Calculated properties

At the HSE12 level, a (11-20)-oriented film of Li2TlAsI6 (roughly 11 angstroms thick, using the ordered phase's crystallographic axes, outermost iodine atoms replaced by bromine) (remark: doubtful: a label or description may not fit the structure that was computed) shows a computed electronic band gap of 2.64 eV. At the hybrid DFT (HSE06) level, GdRu4Sn6 (space group I-42m) shows a computed electronic band gap of 0.00 eV.